Calculated properties

formula & symmetry & system & functional & remark & electron work function [eV] & observed \\
\hline
V4InC2Sb & P-6m2 & (11-20) surface, 6.1 Å film & r2SCAN meta-GGA & - & 4.12 & - \\
TaIr & I41/amd & (001) surface, 10.4 Å film & r2SCAN+rVV10 & - & 4.49 & - \\
WNiAl & Cmmm & (010)-oriented surface, 14.7 Å slab & HSE06 hybrid DFT & - & 4.50 & - \\
Ba$_4$LaO$_5$ & I4 & (100)-oriented surface, 12.8 Å slab & r2SCAN meta-GGA & - & 2.41 & - \\
VPd & P4/nmm & (001)-oriented surface, 11.9 Å slab & HISS & - & 5.20 & - \\
Ba$_3$Zn$_2$Ge$_4$ & C2/m & (001)-oriented surface, 8.9 Å slab & DFT (PBEsol) & - & 3.36 & - \\
CaYPt$_2$ & Amm2 & (110)-oriented surface, 10.0 Å slab & r2SCAN meta-GGA & - & 3.21 & - \\
Nb$_6$CP$_2$ & C2/m & (110)-oriented surface, 9.5 Å slab & DFT (PBEsol) & - & 3.73 & - \\
Sr$_2$PbGe$_2$ & Cmmm & (100)-oriented surface, 6.0 Å slab & rev-vdW-DF2 & - & 3.51 & - \\
FeAs$_4$ & C2/m & (001)-oriented surface, 4.6 Å slab & HSE06 hybrid DFT & doubtful & 4.46 & - \\
BaCd & Pm-3m & (110) surface, 8.8 Å film & HSE06 hybrid DFT & - & 2.48 & - \\
PtSnNb$_2$S$_8$ & Pm & two-dimensional crystal, 2 monolayers & r2SCAN+rVV10 & - & 5.97 & - \\
Zr$_5$RuCo$_4$ & P4/mmm & (110)-oriented surface, 4.5 Å slab & r2SCAN+rVV10 & - & 3.92 & - \\
Sc2CoAl4Ge2 & I4/mmm & (100) surface, 4.0 Å film & HSE06 hybrid DFT & - & 4.02 & - \\
LuAlSi & Cmcm & (110)-oriented surface, 14.7 Å slab & DFT (PBEsol) & - & 4.26 & - \\
Au$_2$In$_2$SnBi & R3m & (11$\bar{2}$0)-oriented surface, 9.3 Å slab & DFT (PBEsol) & - & 4.28 & - \\
Sc$_2$RuBi & P4/mmm & (110)-oriented surface, 6.9 Å slab & r2SCAN+SOC & - & 3.93 & - \\
V$_2$MoB$_4$ & Immm & (100)-oriented surface, 6.0 Å slab & DFT (PBEsol) & - & 4.70 & - \\
Ti$_6$In$_2$O & P$\bar{3}$m1 & (10$\bar{1}$0)-oriented surface, 20.3 Å slab & DFT-LDA & - & 4.32 & - \\
Ca5Ag4Zn & - & (101) film, about 7 Å thick ({510} on the underlying cubic axes), with Au for the outermost Ag & DFT (PBEsol) & - & 3.31 & - \\
ReOF2 & - & sheet & r2SCAN+rVV10 & - & 7.19 & - \\
Hf$_2$TaSSe$_5$ & Cm & two-dimensional crystal, 1 ML & rVV10 & doubtful & 5.06 & - \\
Ti$_2$TaMo$_2$ & R$\bar{3}$m & (0001)-oriented surface, 9.2 Å slab & r2SCAN+SOC & - & 3.61 & - \\
Zr$_2$TiNbN$_4$ & P4mm & (110)-oriented surface, 11.1 Å slab & vdW-DF3-opt2 & - & 2.97 & - \\
GeSiC & I41md & (110) surface, 5.9 Å film & rev-vdW-DF2 & - & 5.20 & - \\
NiSb$_2$ & Pa$\bar{3}$ & (001)-oriented surface, 9.3 Å slab & BEEF-vdW & - & 4.40 & - \\
HfTi$_2$VSe$_8$ & P2/m & two-dimensional crystal, 2 monolayers & BEEF-vdW & - & 5.73 & - \\
PdCu2Sn2 & P-6m2 & (11-20) surface, 4.4 Å film & HSE06 hybrid DFT & - & 4.64 & - \\
Ti$_3$Co$_2$Cu & P4/mmm & (110)-oriented surface, 8.3 Å slab & r2SCAN meta-GGA & doubtful & 4.03 & - \\
epsilon1-Cu3Ge & Pmmn & (001) surface, 4.5 Å film & vdW-DF3-opt1 & - & 4.88 & Cu3Ge (ε1, orthorhombic, Pmmn): work function 4.47 eV (film, epitaxial on c-plane sapphire, average, calibrated against HOPG, KPFM) \\
Hf2Ni2Sn & P42/mnm & (100) surface, 7.0 Å film & DFT (PBEsol) & - & 3.96 & - \\
AsP & P2/m & two-dimensional crystal, 3 monolayers & PBEsol+D3(BJ) & - & 4.42 & - \\